Calculated properties

1. 2H-molybdenum disulfide, $\mathrm{B_{Mo}}$: hybrid DFT (HSE06) (remark: not checked against measurements) (−1/−2) thermodynamic transition level below the conduction band edge 0.30 eV